- orthorhombic MgPt$_8$In$_2$ (space group Immm): DFT (r2SCAN) average Bader volume of Mg 4.9 Å³, average Bader volume of Pt 18.7 Å³, average Bader volume of In 15.0 Å³
- orthorhombic Y$_3$AlS$_6$ (space group Cmc2$_1$): DFT (r2SCAN) average Bader volume of Y 14.7 Å³, average Bader volume of Al 5.3 Å³, average Bader volume of S 29.9 Å³
- BaIrIn (space group C2/m): DFT (r2SCAN) average Bader volume of Ba 29.1 Å³, average Bader volume of Ir 27.4 Å³, average Bader volume of In 30.6 Å³
- tetragonal Y$_5$Fe$_2$Cu (space group I4/mcm): DFT (r2SCAN) average Bader volume of Y 20.3 Å³, average Bader volume of Fe 28.8 Å³, average Bader volume of Cu 36.7 Å³
- C13H9N7O8S2Zn (space group C2/c): r2SCAN+rVV10 average Bader volume of Zn 9.4 Å³, average Bader volume of C 9.0 Å³, average Bader volume of O 16.0 Å³, average Bader volume of N 11.2 Å³, average Bader volume of H 5.2 Å³, average Bader volume of S 24.9 Å³
- monoclinic RhPtSb$_6$ (space group C2/m): r2SCAN+rVV10 average Bader volume of Rh 19.8 Å³, average Bader volume of Pt 23.5 Å³, average Bader volume of Sb 26.8 Å³
- triclinic C$_{14}$H$_{14}$Cl$_4$O (space group P-1): r2SCAN+rVV10 average Bader volume of C 7.1 Å³, average Bader volume of H 6.2 Å³, average Bader volume of O 19.3 Å³, average Bader volume of Cl 28.3 Å³
- hexagonal SrMgCu (space group P-62m): DFT (r2SCAN) average Bader volume of Sr 21.6 Å³, average Bader volume of Mg 15.1 Å³, average Bader volume of Cu 40.5 Å³